DFT results

Q: What does rev-vdW-DF2 give for Pb2SeSnTe2 (space group #156)?
A: The formation energy is -0.42 eV/atom.

Task: estimate the MS2 result for ordered PtGe0.5Si0.5 (space group #11) (-1.5% biaxial strain in the (010) plane).
Answer: density of states within about 0.2 eV of the Fermi level 0.238 states/eV per atom

Q: What does optB88-vdW give for W2MoReS8 (space group P3m1) (+1.6% biaxial strain in the (11-20) plane)?
A: The density of states within about 0.4 eV of the Fermi level is 0.256 states/eV per atom.

Q: What does DFT (PBEsol) give for ordered Sn0.25Si0.75 (space group #160)?
A: The lattice constant a is 4.034 Å, the lattice constant c is 39.71 Å, the density is 3.614 g/cm³, the mean distance to the nearest neighbour is 2.426 Å, the shortest distance from Sn to its first shell of neighbours is 2.526 Å and the longest distance from Sn to its first shell of neighbours is 2.596 Å.